First-principles data

## gaseous Al(NEt2)2⁺, singlet, cation of: bis(diethylamido)aluminium
ωB97X-D3(BJ) results
zero-point energy: 7.609 eV

## gaseous CCl2BrI⁺, doublet, cation of: bromodichloroiodomethane
ωB97X-D3(BJ) results
remark: the ion is at best metastable
zero-point energy: 0.229 eV
minimum harmonic frequency ω_min: 148 cm⁻¹
ω_max (harmonic): 909 cm⁻¹

## gaseous Ru(CO)3(PMe3)⁺, doublet, cation of: tricarbonyl(trimethylphosphine)ruthenium
ωB97X-D3(BJ) results
zero-point energy: 3.846 eV

## gaseous Hf(SH)2⁺, doublet, cation of: bis(sulfanyl)hafnium
ωB97X-D3(BJ) results
zero-point energy: 0.466 eV
minimum harmonic frequency ω_min: 95 cm⁻¹
ω_max (harmonic): 2660 cm⁻¹

## gaseous MoMeCl2, name: dichloro(methyl)molybdenum
ωB97X-D3(BJ) results
zero-point energy: 1.007 eV
minimum harmonic frequency ω_min: 59 cm⁻¹
ω_max (harmonic): 3137 cm⁻¹

## gaseous AlMe2(CH2SiMe3), name: dimethyl(trimethylsilylmethyl)aluminium
ωB97X-D3(BJ) results
zero-point energy: 5.707 eV

## gaseous Ta(OEt)5, name: pentaethoxotantalum
ωB97X-D3(BJ) results
zero-point energy: 9.650 eV

## gaseous TaCl4(OPh)⁻, doublet, anion of: tetrachloro(phenoxo)tantalum
ωB97X-D3(BJ) results
zero-point energy: 2.713 eV

## gaseous ReO2F⁺, doublet, cation of: fluorodioxorhenium
ωB97X-D3(BJ) results
zero-point energy: 0.237 eV

## gaseous Se(vinyl)⁺, singlet, rearranged, cation of: vinylselenium
ωB97X-D3(BJ) results
remark: a ground state's spin is unsure
zero-point energy: 1.141 eV
minimum harmonic frequency ω_min: 501 cm⁻¹
ω_max (harmonic): 3247 cm⁻¹

## gaseous SF4Br⁻, singlet, anion of: bromotetrafluorosulfur
ωB97X-D3(BJ) results
zero-point energy: 0.318 eV
minimum harmonic frequency ω_min: 104 cm⁻¹
ω_max (harmonic): 839 cm⁻¹

## gaseous MoO2(OMe)⁻, singlet, anion of: methoxodioxomolybdenum
ωB97X-D3(BJ) results
zero-point energy: 1.274 eV
minimum harmonic frequency ω_min: 64 cm⁻¹
ω_max (harmonic): 3048 cm⁻¹